Compound & Case & Method & Remark & Result \\
\hline
Si in place of Hf at the 180° domain wall on (010) in polar orthorhombic (Pca21) Hf0.5Zr0.5O2 & with the tetragonal pattern kept and the polar layers in register, cations ordered in planes that alternate along c, at +1% biaxial strain across the polar axis, charge 0, defect at (0, 0, 0) of the non-polar parent's cell, one defect per 53 Å² of wall & r²SCAN+rVV10 & not checked against measurements; the defect partly reverses its neighbours & absolute domain-to-domain energy difference of the defect 0.000 eV \\
bare buckled-dimer Si(100), p(2×2) cell, following HCl adsorption to 5.1 × 10¹⁴ molecules cm⁻² & removal of one surface atom as SiCl2(g), 1.18 nm² cell & r²SCAN+rVV10 & not checked against measurements; a rebuilt layer, which a real surface needn't reach; an upper bound & lowest-energy removal cost among the sites examined, any ligands taken off the surface 3.56 eV \\
amorphous In-Zn mixed oxide with a molar In-to-Zn ratio of 1:2 & O atom (neighbours Zn at 1.88 Å (which has 3 O), Zn at 2.01 Å (5 O), Zn at 2.12 Å (4 O), In at 2.16 Å (5 O); 2.63 Å from the defect) at interstitial H (charge 0; as H on metal; nearest metals Zn at 1.7 Å, In at 2.2 Å, Zn at 2.3 Å, Zn at 2.7 Å and In at 3.2 Å) & DFT-r2SCAN & a learned potential made the glass; the structure isn't a minimum in HSE06; this form is never the stable one in HSE06 & ¹⁷O Fermi contact term -13.9 MHz; smallest-magnitude principal value of the ¹⁷O hyperfine tensor 6.4 MHz; principal value of A(¹⁷O) with the second-largest magnitude 6.8 MHz; principal value of A(¹⁷O) with the largest magnitude -54.7 MHz \\
amorphous multicomponent oxide with In, Ga and Zn cations in a mole ratio of 1:1:2 & Zn atom (neighbours O at 2.00, 2.06, 2.06, 2.12, 2.17 and 2.32 Å; nearest metal Zn at 2.95 Å; 3.95 Å from the defect) at interstitial H (charge 0; as H on metal; nearest metals Zn at 1.7 Å, In at 2.2 Å, Zn at 2.4 Å, Zn at 2.6 Å and Zn at 3.2 Å) & LAK on r²SCAN geometries & a learned potential made the glass; the structure isn't a minimum in HSE06; this form is never the stable one in HSE06 & N_s↑ − N_s↓ in the atom's PAW sphere 0.000 electrons; p-orbital spin population in the atom's PAW sphere 0.000 electrons; on-site d spin population (PAW sphere) 0.011 electrons \\
chlorine-passivated germanium (110) surface & reaction P(SiH3)3(g) + Cl* → P(SiH3)2* + SiH3Cl(g) (exchange with a surface group; the two bonds swap partners) at a surface Ge atom, 1.36 nm² cell & transition-state theory on rev-vdW-DF2//r²SCAN+rVV10 & not checked against measurements; includes the strain of a crowded layer & log₁₀ of the rate of crossing the barrier from the gas, per free site, in s⁻¹, at p = 1 Torr and T = 300 °C -16.5; log₁₀ of the rate of crossing the barrier from the gas, per free site, in s⁻¹, at p = 1 Torr and T = 400 °C -14.2; log₁₀ of the rate of crossing the barrier from the gas, per free site, in s⁻¹, at p = 1 Torr and T = 500 °C -12.5; base-10 logarithm of the rate constant (s⁻¹) at 300 °C, with the adsorbed state as the initial state -9.3; base-10 logarithm of the rate constant (s⁻¹) at 400 °C, with the adsorbed state as the initial state -6.5; base-10 logarithm of the rate constant (s⁻¹) at 500 °C, with the adsorbed state as the initial state -4.5 \\
gaseous Pd(hfac) & name: (hexafluoroacetylacetonato)palladium & ωB97M-V//ωB97X-D3(BJ) & not checked against measurements & AIE 8.90 eV; electron affinity at the fixed neutral geometry 1.41 eV; adiabatic electron affinity (AEA) 1.80 eV; anion VDE 2.56 eV \\
amorphous Ga-Zn mixed oxide with a molar Ga-to-Zn ratio of 2:1 & O atom (bonded to 3 Ga at 1.80 to 2.04 Å), defect-free, quenched sample 2 & r²SCAN with semicore states & such values missed their lab check; a learned potential made the glass & ¹⁷O C_Q 4.74 MHz \\
freestanding (101)-oriented tetragonal ZrO2 (P42/nmc) thin film with a thickness of 5 cation layers & indexed on a 3.6 × 3.6 × 5.2 Å cell, with 6 H2O taken up on each face per 45 Å² cell & one-shot HSE06 on r²SCAN+rVV10 orbitals and geometries & not checked against measurements; some molecules are loosely bound and turn easily; sensitive to the arrangement of H & Δ(E_vac − E_VBM) relative to the bare film (bulk VBM, mean of the two faces) -1.79 eV \\
MoOCl4* → MoCl4* + O* on Mo(110) precovered with 10.7 H/nm² & 1.12 nm² cell & harmonic transition-state theory on rev-vdW-DF2 & this method missed its lab check on clean surfaces' barriers; an adsorbed state may be short-lived; it may split as it lands; the layer rearranges into a higher form than its reference, and a lower one may exist; no saddle, as the path falls straight to the products; may be too fast, as any rise to the separated fragments isn't counted & 200 °C forward rate constant, log10(k/s⁻¹) 10.2; 300 °C forward rate constant, log10(k/s⁻¹) 10.5; 400 °C forward rate constant, log10(k/s⁻¹) 10.8 \\
gaseous Ru(C6H6)(cod) & name: (benzene)(1,5-cyclooctadiene)ruthenium & ωB97M-V//ωB97X-D3(BJ) & not checked against measurements; the ion is at best metastable & adiabatic electron affinity (AEA) -0.47 eV; anion VDE 0.24 eV \\
Si DB with Si_2O backbonding near the SiO2/Si(001) interface & 1.2 Å into the Si from interface 1, total charge 0, reaction: Si• + NH3 → Si-NH2 + H & LC-ωPBE + transition-state theory with a kT/h prefactor & one path at one site in one model; the released atom ends up bonded, not free; an end point may not be fully relaxed; more than one step, with one saddle converged; not checked against measurements & log10 of the zero-point-energy-corrected forward reaction frequency in Hz (s⁻¹) at 125 °C 7.7; log10 of the zero-point-energy-corrected forward reaction frequency in Hz (s⁻¹) at 400 °C 10.1 \\
bare Cu(111) versus amorphous SiO2 with 4.1 Si-CH3 per nm² & initial uptake of methoxo(methyl)bis(methylcyclopentadienyl)hafnium with no inhibitor, precursor at 10 Pa & transition-state theory on optB88-vdW//r²SCAN+rVV10 (no better than guessing on published processes) & r2SCAN+rVV10 missed its lab check on sticking probabilities; first steps on ideal surfaces, not a film's selectivity; one patch of a glass that a learned potential made; the limits are for a further step that takes 1 s or no time; the slab may have a lower form; this approach missed its lab check on selectivity; uptake on Cu(111) may be too high; uptake on methylated SiO2 may be too low & lower limit of log10 of the uptake rate on Cu(111) over that on methylated SiO2 (150 °C) 12.1; lower limit of log10 of the uptake rate on Cu(111) over that on methylated SiO2 (250 °C) 9.9; lower limit of log10 of the uptake rate on Cu(111) over that on methylated SiO2 (350 °C) 8.4; upper limit of log10 of the uptake rate on Cu(111) over that on methylated SiO2 (150 °C) 20.3; upper limit of log10 of the uptake rate on Cu(111) over that on methylated SiO2 (250 °C) 16.5; upper limit of log10 of the uptake rate on Cu(111) over that on methylated SiO2 (350 °C) 14.0 \\
fully strained (unrelaxed in-plane) epitaxial Fe layer on Pt(100) & - & rev-vdW-DF2 & the same calculation in r2SCAN+rVV10 missed its lab check on wetting & formation energy per atom of monolayer 1 relative to the unstrained bulk metal (negative = wetting) 0.05 eV; formation energy per atom of monolayer 2 relative to the unstrained bulk metal 0.08 eV; formation energy per atom of monolayer 3 relative to the unstrained bulk metal -0.04 eV; energy per unit area to cover the bare substrate with one monolayer taken from the bulk metal 0.11 J m-2; monolayer binding energy per adatom, relative to atoms in vacuum, for the first ML (> 0 if bound) 4.98 eV; energy per atom to bury the first monolayer beneath the top substrate layer -0.84 eV \\
first intermediate in the aqueous cleavage of the Si-O bond of Si(OH)2-O in the ring Si(OH)2O(Si(OH)2O) (a cluster model of strained SiO2) by H3PO4 & 3 further explicit waters, etchant at 1 mol/L, associative path; at this point: adduct & B3LYP-D4/C-PCM & - & internuclear distance of the scissile Si–O bond to the leaving group 1.718 Å \\
pristine CoSi2(111) terminated by a complete Si–Co–Si triple layer & C atom (in C3H5O; bonded to O and C, and to Co of the surface) of reacted EtCOOH (split into C3H5O (on Co and Si) and OH (on Si)), coverage 0.91 per nm² & PBEsol ΔSCF on r²SCAN+rVV10 geometries & its lab check passed, but had no case like this; other products may be lower & C 1s BE (vs. E_F, one-point calibration to experiment) 285.19 eV \\
*Al(CH3)Cl2 → *Al(CH3)Cl + *Cl on Al3Ta(110) (Al-terminated) & - & rev-vdW-DF2 & this method puts whole depositions too far uphill & Δ_rE for separately adsorbed species 0.47 eV \\
suspended 6-cation-layer-thick TiO2 membrane cut parallel to the (001) plane of anatase (I41/amd) & in-plane lattice relaxed, with areas as cut, bare & PBEsol on r²SCAN+rVV10 geometries & not checked against measurements; these methods wrongly put other TiO2 phases below rutile & E − E_bulk(rutile, P42/mnm) 186.2 meV per cation; ΔE_bulk of the parent crystal vs. rutile (P42/mnm) -63.4 meV per cation \\
the reaction CHOH* → CH* + OH* on Si-terminated C54-TiSi2(111) & - & RPBE//rev-vdW-DF2 & not checked against measurements & Δ_rE for separately adsorbed species -1.47 eV \\
the gas-phase reaction HfCpCl3 + Si(OH)2(OSiH3)2 → Hf(OSi(OH)(OSiH3)2)CpCl2 + HCl & second reactant: a molecular model of a geminal silanol; surface modeled: silica & r²SCAN-D4//ωB97X-D3(BJ) & not checked against measurements & reaction enthalpy ΔH_r (298 K) -5.9 kJ mol⁻¹ \\
HfO2 in space group Pca2₁ (No. 29) & (111) film at -3% biaxial strain & r²SCAN+rVV10 & - & mean q_B(Hf) 2.72 e; mean q_B(O) -1.36 e \\
clean m-WO3(001) & etch step HF(g) → F (on 1 W) + H (on 1 O) (HF splitting its H-F bond, starting over W and O), 1.08 nm² cell & ωB97M-V//r²SCAN+rVV10 & not checked against measurements & initial-state adsorption energy E_ads (negative values indicate binding) -0.73 eV; reaction energy with the separated reactants as the zero of energy -0.55 eV \\
amorphous In2O3 (a-In2O3) & O atom (neighbours In at 2.07 Å (which has 5 O), In at 2.11 Å (5 O), In at 2.14 Å (6 O)), defect-free, quenched sample 3, 1 eV broadening, energy scale calibrated to ZnO's measured peak & LAK with a full core hole on r²SCAN geometries & such values missed their lab check; a learned potential made the glass & E_onset (O K-edge, σ = 0.25 Mb) 531.29 eV; absorption-weighted mean photon energy ⟨E⟩ at the O K edge from 528 to 548 eV 538.38 eV; O K-edge XANES peak energy (peak 1 of 3) 533.2 eV; position of the 2nd of 3 oxygen K-edge absorption peaks 535.6 eV; oxygen K-edge NEXAFS peak position (3rd peak out of 3) 540.1 eV \\
short-circuited metal-insulator-metal stack of Mo(110), tetragonal P42/nmc HfO2(100) and Mo(110) & 8 cation planes thick, clamped to the polar phase's lattice, pseudocubic indices, fourfold axis in the plane along the polar phase's long axis, bcc Mo strained to fit the film, abrupt single-domain model & PBEsol on r²SCAN+rVV10 geometries & not checked against measurements & magnitude of the film's internal electric field along the surface normal 0.1 MV/cm \\
w-GaN:Sc with Sc at 41.7% of cation sites & stress-free, one quasi-random Ga28Sc20N48 cell & DFT (LDA) & the same calculation in r2SCAN+rVV10 missed its lab check & high-frequency dielectric constant perpendicular to the c axis 6.25; extraordinary component of the high-frequency dielectric tensor, E ∥ c 6.49 \\